First-principles data

r2SCAN on r2SCAN+rVV10 geometries predicts that intact adsorbed (3-aminopropyl)triethoxysilane on amorphous Al2O3 with 7.2 OH per nm² (coverage 0.45 per nm²) (remark: one small patch, and a learned potential made the glass; the surface is metastable, as it has a lower form) has a vacuum-level shift upon adsorption (vs. the adsorbate-free surface) of -0.53 eV.

r2SCAN on r2SCAN+rVV10 geometries predicts that intact adsorbed TiBr4 on OH-terminated amorphous SiO2 (4.1 OH nm⁻²) (adsorption density 0.69 nm⁻²) (remark: one small patch, and a learned potential made the glass; the surface is metastable, as it has a lower form) has a vacuum-level shift upon adsorption (vs. the adsorbate-free surface) of -0.04 eV.

r2SCAN on r2SCAN+rVV10 geometries predicts that reacted F2 (split into 2 × F (on Si)) on Si(111) slab with every first-layer Si singly terminated by Cl (adsorption density 0.87 nm⁻²) (remark: other products may be lower) has a vacuum-level shift upon adsorption (vs. the adsorbate-free surface) of 0.26 eV.